low-density a-InGaZnO4 model with ρ = 5.24 g·cm⁻³, In atom (neighbours O at 2.02, 2.05, 2.06 and 2.14 Å; nearest metal Zn at 3.15 Å; 2.72 Å from the defect) at interstitial H (charge 0; as H on metal; nearest metals Zn at 1.8 Å, In at 2.4 Å, Zn at 2.6 Å, In at 2.7 Å and Zn at 2.8 Å) / HSE06 on r2SCAN geometries (remark: a learned potential made the glass; the structure isn't a minimum in HSE06; this form is never the stable one in HSE06) / integrated s spin density within the atom's PAW sphere -0.004 electrons / spin-up minus spin-down p occupancy of the atom's PAW sphere -0.005 electrons / local d spin magnetization in the PAW sphere -0.001 electrons